HSE06 hybrid DFT run on In_Hf defect near the interface between amorphous HfO2 and the amorphous InGa3Zn2O8 beneath it, distance to interface 1 = 1.5 Å, in a-HfO2, O coordination number 5 (remark: one site in one model; shallow levels aren't counted) finished: equilibrium charge state for E_F = E_VBM of a-InGa3Zn2O8 = 0.00 e, stable charge state at the CBM of amorphous InGa3Zn2O8 = -1 e